monoclinic zirconium dioxide, Nb_Zr–V_O complex, charge +2, spin 1/2, on the O site with 3 Zr at a mean 2.09 Å, about C1 symmetry, nucleus: O with 3 Zr at 2.07 to 2.11 Å, 3.64 Å from the atom with the most spin by hybrid DFT (HSE06) -> ¹⁷O isotropic hyperfine coupling constant -4.18 MHz, ¹⁷O dipolar hyperfine coupling T (A∥ = a_iso + 2T) -1.21 MHz, ¹⁷O quadrupole coupling constant -0.98 MHz, η_EFG 0.81, local spin population from Voronoi analysis 0.015 electrons, Ns↑ − Ns↓ in the atom's PAW sphere 0.001 electrons